First-principles data

According to PET-OMat-S (machine-learned potential), Cl substituting for S in SbSBr in Pnma (1 in 8) (remark: doubtful: it includes the strain energy of another functional's geometry) has an energy of substitution of -0.09 eV.

At the r2SCAN level, a neutral Hf antisite on the Zr site (Hf<sub>Zr</sub>) in a sheet of HfZrSnSe<sub>6</sub> (relative to the pure elements, supercell of 36 atoms) (remark: doubtful: it includes the strain energy of another functional's geometry) shows an E<sub>form</sub> of 0.04 eV.